Calculated properties

Calculations on the aqueous cleavage of the Si-Si bond of SiHF2-SiH3 (a cluster model of silicon) by HF2⁻ with NH4⁺ (3 further explicit waters, etchant at 1 mol/L, its parts already together, an alternative to the lowest path found, associative path) with LC-ωPBE-D3(BJ)/SMD//B3LYP-D4 (remark: this method missed its lab check) yield an effective activation Gibbs energy at 25 °C (maximum rise above the lowest preceding minimum, reactants included) of 82.6 kJ/mol.
Calculations on HF2⁻-induced splitting of SiF3-OSiH3 (SiO2 model cluster) at its Si–O bond under aqueous conditions (3 additional explicit water molecules, 1 M etchant, associative pathway, not the lowest path found) with ωB97M-V/C-PCM//B3LYP-D4 (remark: this method missed its lab check) yield an effective activation Gibbs energy at 25 °C (maximum rise above the lowest preceding minimum, reactants included) of 25.2 kJ/mol.
Calculations on the aqueous cleavage of the Ti-N bond of Ti(OOH)(OH)2-NHTi(OH)3 (a cluster model of titanium nitride in peroxide) by F⁻ (explicit solvation by 3 further H2O, 1 mol dm⁻³ etchant, mechanism in which the metal first coordinates the new ligand) with ωB97M-V/SMD//B3LYP-D4 (remark: this method missed its lab check; the metal has fewer neighbors than in many solids, so may react far more easily than its film; the metal may hold too few waters; ωB97M-V's barriers on metals are below measured ones; forms with a further bridge, which can be much lower, were left out) yield an effective activation Gibbs energy at 25 °C (maximum rise above the lowest preceding minimum, reactants included) of 21.1 kJ/mol and a lg(k/s⁻¹) per bond from Eyring theory at 25 °C and c(etchant) = 1 mol/L of 9.1.
With LC-ωPBE-D3(BJ)/SMD//B3LYP-D4, we obtain for hydrolysis of the Zn–S bond in the ZnS cluster model Zn(OH)(H2O)2-SH by H2O in aqueous solution (hydrolysis in pure water, 3 additional explicit water molecules) (remark: this method missed its lab check; the metal has fewer neighbors than in many solids, so may react far more easily than its film; the metal may hold too few waters; ωB97M-V's barriers on metals are below measured ones) an effective activation Gibbs energy at 25 °C (maximum rise above the lowest preceding minimum, reactants included) of 67.6 kJ/mol and a lg(k/s⁻¹) per bond from Eyring theory in pure H2O at 25 °C of 1.0.
Calculations on the aqueous cleavage of the Ti-O bond of Ti(OH)3-OTi(OH)3 (a cluster model of TiO2) by HF2⁻ (1 further explicit water, etchant at 1 mol/L, a path on which the metal first binds the new group) with PBE0-D3(BJ)/SMD//B3LYP-D4 (remark: this method missed its lab check; the metal has fewer neighbors than in many solids, so may react far more easily than its film; the metal may hold too few waters; with so few waters the barrier may be far off; ωB97M-V's barriers on metals are below measured ones; forms with a further bridge, which can be much lower, were left out) yield an effective activation Gibbs energy at 25 °C (maximum rise above the lowest preceding minimum, reactants included) of 51.0 kJ/mol and a lg(k/s⁻¹) per bond from Eyring theory at 25 °C and c(etchant) = 1 mol/L of 3.9.
With LC-ωPBE-D3(BJ)/SMD//B3LYP-D4, we obtain for the aqueous cleavage of the W-N bond of WO2(OH)-NHWO2OH (a cluster model of the oxidised surface of a nitride of W) by HF with H3O⁺ (3 further explicit waters, etchant at 1 mol/L, its parts already together, a path on which the metal first binds the new group) (remark: this method missed its lab check; the metal has fewer neighbors than in many solids, so may react far more easily than its film; the metal may hold too few waters; ωB97M-V's barriers on metals are below measured ones; forms with a further bridge, which can be much lower, were left out) an effective activation Gibbs energy at 25 °C (maximum rise above the lowest preceding minimum, reactants included) of 33.6 kJ/mol and a base-10 logarithm of the per-bond Eyring rate in s⁻¹ at 25 °C and a pre-associated etchant concentration of 1 mol L⁻¹ of 6.9.
With LC-ωPBE-D3(BJ)/SMD//B3LYP-D4, we obtain for Si-Ge oxidation in Si(GeH3)2(OH)-GeH3 (cluster model for SiGe) by peroxyethanoic acid with added HF, aqueous (1 mol dm⁻³ preassociated etchant, 3 further water molecules treated explicitly, oxidation in more than one elementary step) (remark: this method missed its lab check; ωB97M-V's barriers for Ge and SiGe are far above those from measured etch rates) an effective activation Gibbs energy at 25 °C (maximum rise above the lowest preceding minimum, reactants included) of 100.6 kJ/mol and a base-10 logarithm of the per-bond Eyring rate in s⁻¹ at 25 °C and a pre-associated etchant concentration of 1 mol L⁻¹ of -4.8.
Calculations on the oxidation of the Ge–Si bond in the SiGe cluster model GeH2(SiH3)-SiH3 by Br2 in aqueous solution (one-step oxidation, [etchant] = 1 M, 3 extra explicit H2O) with LC-ωPBE-D3(BJ)/SMD//B3LYP-D4 (remark: this method missed its lab check; ωB97M-V's barriers for Ge and SiGe are far above those from measured etch rates) yield an effective activation Gibbs energy at 25 °C (maximum rise above the lowest preceding minimum, reactants included) of 124.9 kJ/mol and a lg(k/s⁻¹) per bond from Eyring theory at 25 °C and c(etchant) = 1 mol/L of -9.1.
Calculations on the aqueous cleavage of the Si-O bond of SiF2-O in the ring SiF2O(SiH2O) (a cluster model of strained SiO2) by F⁻ (microsolvated by 3 extra waters, 1 mol/L etchant, associative route) with DLPNO-CCSD(T)/CBS//B3LYP-D4 plus ωB97M-V/SMD solvation (remark: this method missed its lab check; rough, as its top isn't a saddle) yield an effective activation Gibbs energy at 25 °C (maximum rise above the lowest preceding minimum, reactants included) of 36.5 kJ/mol and a lg(k/s⁻¹) per bond from Eyring theory at 25 °C and c(etchant) = 1 mol/L of 6.4.
With ωB97M-V/C-PCM//B3LYP-D4, we obtain for the aqueous cleavage of the Si-Si bond of SiH(OSiH3)(SiH3)-SiH3 (a cluster model of silicon's native oxide) by acid hydrolysis with H3O⁺ (adduct-free direct pathway, 1 M etchant, 3 added explicit waters) (remark: this method missed its lab check; probably too high, as the hydronium must stay beside the bond) an effective activation Gibbs energy at 25 °C (maximum rise above the lowest preceding minimum, reactants included) of 175.8 kJ/mol and a lg(k/s⁻¹) per bond from Eyring theory at 25 °C and c(etchant) = 1 mol/L of -18.0.
With LC-ωPBE-D3(BJ)/SMD//B3LYP-D4, we obtain for HF2⁻-induced splitting of Zr(OH)3-OZr(OH)3 (ZrO2 model cluster) at its Zr–O bond under aqueous conditions (2 addl. explicit H2O, 1 M etchant, alt. path (not lowest found), ligand association at the metal first) (remark: this method missed its lab check; the metal has fewer neighbors than in many solids, so may react far more easily than its film; the metal may hold too few waters; ωB97M-V's barriers on metals are below measured ones; forms with a further bridge, which can be much lower, were left out) an effective activation Gibbs energy at 25 °C (maximum rise above the lowest preceding minimum, reactants included) of 64.9 kJ/mol.
Calculations on the aqueous cleavage of the B-N bond of B(OH)2-NHBH2 (a cluster model of boron nitride) by water (3 further explicit waters, in pure water, an alternative to the lowest path found, associative path) with LC-ωPBE-D3(BJ)/SMD//B3LYP-D4 (remark: this method missed its lab check; a structure keeps a stray imaginary mode) yield an effective activation Gibbs energy at 25 °C (maximum rise above the lowest preceding minimum, reactants included) of 100.2 kJ/mol.
With ωB97M-V/SMD//B3LYP-D4, we obtain for the oxidative attack of H2O2 together with HCl on the Si–Si bond of the silicon model cluster SiH2(OH)-SiH3 in water (1 mol dm⁻³ preassociated etchant, 3 further water molecules treated explicitly, oxidation in more than one elementary step) (remark: this method missed its lab check) an effective activation Gibbs energy at 25 °C (maximum rise above the lowest preceding minimum, reactants included) of 93.2 kJ/mol and a base-10 logarithm of the per-bond Eyring rate in s⁻¹ at 25 °C and a pre-associated etchant concentration of 1 mol L⁻¹ of -3.5.
With PBE0-D3(BJ)/SMD//B3LYP-D4, we obtain for attack by H2O2, with retention of its O–O bond, that ruptures the Si–O bond of a SiF3-OSiH3 cluster representing SiO2 in aqueous medium (microsolvated by 3 extra waters, 1 mol/L etchant, associative route) (remark: this method missed its lab check) an effective activation Gibbs energy at 25 °C (maximum rise above the lowest preceding minimum, reactants included) of 64.2 kJ/mol and a lg(k/s⁻¹) per bond from Eyring theory at 25 °C and c(etchant) = 1 mol/L of 1.6.
Calculations on Si–O bond cleavage in Si(OH)3-OH by F⁻ in aqueous solution (6 additional explicit water molecules, 1 M etchant, associative pathway, not the lowest path found) with PBE0-D3(BJ)/SMD//B3LYP-D4 (remark: this method missed its lab check) yield an effective activation Gibbs energy at 25 °C (maximum rise above the lowest preceding minimum, reactants included) of 70.3 kJ/mol.
Calculations on the aqueous cleavage of the Si-O bond of Si(CH3)2(OH)-OSiH3 (a cluster model of a low-k organosilicate) by two HF (3 further explicit waters, etchant at 1 mol/L, its parts already together, associative path) with r²SCAN-D4/SMD//B3LYP-D4 (remark: this method missed its lab check) yield an effective activation Gibbs energy at 25 °C (maximum rise above the lowest preceding minimum, reactants included) of 71.7 kJ/mol and a base-10 logarithm of the per-bond Eyring rate in s⁻¹ at 25 °C and a pre-associated etchant concentration of 1 mol L⁻¹ of 0.2.
With LC-ωPBE-D3(BJ)/SMD//B3LYP-D4, we obtain for aqueous-phase oxidation of the Ge-Ge bond of Ge(OH)3-GeH3 (Ge cluster model) by PAA + HF (1 mol dm⁻³ preassociated etchant, 3 further water molecules treated explicitly, oxidation in more than one elementary step) (remark: this method missed its lab check; ωB97M-V's barriers for Ge and SiGe are far above those from measured etch rates) an effective activation Gibbs energy at 25 °C (maximum rise above the lowest preceding minimum, reactants included) of 123.3 kJ/mol and a base-10 logarithm of the per-bond Eyring rate in s⁻¹ at 25 °C and a pre-associated etchant concentration of 1 mol L⁻¹ of -8.8.
With r²SCAN-D4/SMD//B3LYP-D4, we obtain for hydrolysis of the Ge–Si bond in the SiGe cluster model GeH2(SiH3)-SiH3 by H2O in aqueous solution (direct mechanism in pure water, no adduct, 6 extra explicit H2O) (remark: this method missed its lab check; rough, as its top isn't a saddle; ωB97M-V's barriers for Ge and SiGe are far above those from measured etch rates) an effective activation Gibbs energy at 25 °C (maximum rise above the lowest preceding minimum, reactants included) of 186.1 kJ/mol and a lg(k/s⁻¹) per bond from Eyring theory in pure H2O at 25 °C of -19.8.
With r²SCAN-D4/SMD//B3LYP-D4, we obtain for the aqueous cleavage of the Al-N bond of AlCl2(H2O)-NHAl(OH)2(H2O) (a cluster model of AlN) by F⁻ (3 further explicit waters, etchant at 1 mol/L, a path on which the metal first binds the new group) (remark: this method missed its lab check; the metal has fewer neighbors than in many solids, so may react far more easily than its film; the metal may hold too few waters; ωB97M-V's barriers on metals are below measured ones; forms with a further bridge, which can be much lower, were left out) an effective activation Gibbs energy at 25 °C (maximum rise above the lowest preceding minimum, reactants included) of 51.4 kJ/mol and a lg(k/s⁻¹) per bond from Eyring theory at 25 °C and c(etchant) = 1 mol/L of 3.8.
Calculations on cleavage of the B–N bond between B(NH2)(OH) and NHB(NH2)2 by H3PO4 (aq), cluster model of BN (3 additional explicit water molecules, 1 M etchant, associative pathway, not the lowest path found) with LC-ωPBE-D3(BJ)/SMD//B3LYP-D4 (remark: this method missed its lab check) yield an effective activation Gibbs energy at 25 °C (maximum rise above the lowest preceding minimum, reactants included) of 54.3 kJ/mol.
With LC-ωPBE-D3(BJ)/SMD//B3LYP-D4, we obtain for the H3PO4-facilitated splitting of the Si–N linkage of Si(NH2)3-N(SiH3)2 (a molecular model of silicon nitride) by water in aqueous media (microsolvated by 3 extra waters, 1 mol/L etchant, associative route) (remark: this method missed its lab check; probably overstates the barrier, as another protonated group would leave first; another of the molecules may react from a side branch more easily; ωB97M-V's Si-N barriers are far below those from measured etch rates) an effective activation Gibbs energy at 25 °C (maximum rise above the lowest preceding minimum, reactants included) of 63.0 kJ/mol and a lg(k/s⁻¹) per bond from Eyring theory at 25 °C and c(etchant) = 1 mol/L of 1.8.
With PBE0-D3(BJ)/SMD//B3LYP-D4, we obtain for the cleavage of the Si–Br bond in Si(SiH3)3–Br (a cluster model of halogen-etched silicon) by HF in aqueous solution (microsolvated by 3 extra waters, 1 mol/L etchant, associative route) (remark: this method missed its lab check) an effective activation Gibbs energy at 25 °C (maximum rise above the lowest preceding minimum, reactants included) of 34.2 kJ/mol and a lg(k/s⁻¹) per bond from Eyring theory at 25 °C and c(etchant) = 1 mol/L of 6.8.
Calculations on the SiH3-SiH3/HF2⁻ etch reaction (silicon cluster model, Si-Si bond breaking, aqueous) (4 additional explicit water molecules, 1 M etchant, associative pathway, not the lowest path found) with DLPNO-CCSD(T)/CBS//B3LYP-D4 plus ωB97M-V/SMD solvation (remark: this method missed its lab check) yield an effective activation Gibbs energy at 25 °C (maximum rise above the lowest preceding minimum, reactants included) of 111.0 kJ/mol.
Calculations on the aqueous cleavage of the Si-H bond of Si-H at a corner of a ten-atom cage cut from silicon and capped with H, as on a (111) face (a cluster model of silicon) by water (helped by NH3) (3 additional explicit water molecules, 1 M etchant, associative pathway, not the lowest path found) with LC-ωPBE-D3(BJ)/SMD//B3LYP-D4 (remark: this method missed its lab check) yield an effective activation Gibbs energy at 25 °C (maximum rise above the lowest preceding minimum, reactants included) of 127.7 kJ/mol.
Calculations on the acid hydrolysis of the Si-H bond of SiH2(GeH3)-H (a cluster model of SiGe) with H3O⁺ in aqueous solution (adduct-free direct pathway, 1 M etchant, 3 added explicit waters) with ωB97M-V/SMD//B3LYP-D4 (remark: this method missed its lab check; probably too high, as the hydronium must stay beside the bond) yield an effective activation Gibbs energy at 25 °C (maximum rise above the lowest preceding minimum, reactants included) of 132.7 kJ/mol, a lg(k/s⁻¹) per bond from Eyring theory at 25 °C and c(etchant) = 1 mol/L of -10.5 and a base-10 logarithm of the second-order rate constant per bond in L/(mol·s) from the Eyring equation at 25 °C and infinite dilution of -10.5.
Calculations on the H2SO4-facilitated splitting of the Si–N linkage of SiF3-NHSiH3 (a molecular model of silicon nitride) by water in aqueous media (3 extra explicit H2O, [preassociated etchant] = 1 M, associative mechanism) with LC-ωPBE-D3(BJ)/SMD//B3LYP-D4 (remark: this method missed its lab check; rough, as its top isn't a saddle; ωB97M-V's Si-N barriers are far below those from measured etch rates) yield a Δ‡G at 25 °C (greatest increase from the reactants or any preceding local minimum, counting those off the path) of 51.7 kJ/mol.
With LC-ωPBE-D3(BJ)/SMD//B3LYP-D4, we obtain for the H3PO4-driven aqueous cleavage of the Si-N bond in the Si-rich SiN_x model cluster Si(SiH3)2(NH2)-NHSiH3 (microsolvated by 3 extra waters, 1 mol/L etchant, associative route) (remark: this method missed its lab check; rough, as its top isn't a saddle; ωB97M-V's Si-N barriers are far below those from measured etch rates) an effective activation Gibbs energy at 25 °C (maximum rise above the lowest preceding minimum, reactants included) of 22.2 kJ/mol and a lg(k/s⁻¹) per bond from Eyring theory at 25 °C and c(etchant) = 1 mol/L of 8.9.
With ωB97M-V/SMD//B3LYP-D4, we obtain for the aqueous cleavage of the Ge-Ge bond of Ge(OGeH3)(GeH3)2-GeH3 (a cluster model of germanium under its native oxide) by water (3 further explicit waters, in pure water, an alternative to the lowest path found, direct path with no adduct) (remark: this method missed its lab check; ωB97M-V's barriers for Ge and SiGe are far above those from measured etch rates) an effective activation Gibbs energy at 25 °C (maximum rise above the lowest preceding minimum, reactants included) of 145.0 kJ/mol.
Calculations on the aqueous cleavage of the Sn-O bond of SnF3-OSi(OH)3 (a cluster model of a silicate of Sn) by H2O2 (keeping its O-O bond) (3 further explicit waters, etchant at 1 mol/L, a path on which the metal first binds the new group) with ωB97M-V/C-PCM//B3LYP-D4 (remark: this method missed its lab check; the metal has fewer neighbors than in many solids, so may react far more easily than its film; the metal may hold too few waters; ωB97M-V's barriers on metals are below measured ones; forms with a further bridge, which can be much lower, were left out) yield an effective activation Gibbs energy at 25 °C (maximum rise above the lowest preceding minimum, reactants included) of 57.1 kJ/mol and a lg(k/s⁻¹) per bond from Eyring theory at 25 °C and c(etchant) = 1 mol/L of 2.8.
With PBE0-D3(BJ)/SMD//B3LYP-D4, we obtain for Si–Si bond cleavage by water in the Si cluster model SiF3-SiH(SiH3)2 in the aqueous phase (microsolvated by 3 additional waters, in pure water, associative channel) (remark: this method missed its lab check) an effective activation Gibbs energy at 25 °C (maximum rise above the lowest preceding minimum, reactants included) of 74.2 kJ/mol and a lg(k/s⁻¹) per bond from Eyring theory in pure H2O at 25 °C of -0.2.
Calculations on water attack on the Si(NH2)2-NH Si-N bond of the cyclic silicon nitride cluster Si(NH2)2NH(SiH2NH)3 in aqueous solution (microsolvated by 3 additional waters, in pure water, associative channel) with LC-ωPBE-D3(BJ)/SMD//B3LYP-D4 (remark: this method missed its lab check; ωB97M-V's Si-N barriers are far below those from measured etch rates) yield an effective activation Gibbs energy at 25 °C (maximum rise above the lowest preceding minimum, reactants included) of 79.2 kJ/mol and a lg(k/s⁻¹) per bond from Eyring theory in pure H2O at 25 °C of -1.1.
Calculations on acid hydrolysis of the In–N bond in the InN cluster model InCl2(H2O)-NHIn(OH)2(H2O) by aqueous H3O⁺ (3 additional explicit water molecules, 1 M etchant, hydrolysis) with r²SCAN-D4/SMD//B3LYP-D4 (remark: this method missed its lab check; the metal has fewer neighbors than in many solids, so may react far more easily than its film; the metal may hold too few waters; ωB97M-V's barriers on metals are below measured ones; forms with a further bridge, which can be much lower, were left out) yield an effective activation Gibbs energy at 25 °C (maximum rise above the lowest preceding minimum, reactants included) of 65.1 kJ/mol and a lg(k/s⁻¹) per bond from Eyring theory at 25 °C and c(etchant) = 1 mol/L of 1.4.